{"formula": "V_O near the amorphous-Al2O3/ZnO(11-20) interface", "case": "3.5 Å into the amorphous Al2O3 from interface 2, at a site bonded to 3 Al", "xc": "HISS", "remark": "one site in one model; one charge is only metastable; a nearby site is lower; a lower state of another sort isn't counted; not converged with the cell's size; a lower structure may be missing; the same calculation in HSE06 missed its lab check", "transition level above valence band of ZnO (+2/+1) [eV]": 3.58}